First-principles data

At the LDA level, bismuth substituting for tantalum (Bi_Ta) in Ta3CN2 [R32] (1 in 12) shows a density of states within about 0.4 eV of the Fermi level of 0.309 states/eV per atom. At the PBE level, InTe-II shows a density of states within about 0.4 eV of the Fermi level of 0.435 states/eV per atom. At the PBE+D3(BJ) level, Pt3TeSe5 [R3] (remark: doubtful) shows a density of states within about 0.4 eV of the Fermi level of 0.279 states/eV per atom. According to LDA, NbP2O7 [Pa-3] (remark: doubtful) has a density of states within about 0.4 eV of the Fermi level of 0.416 states/eV per atom.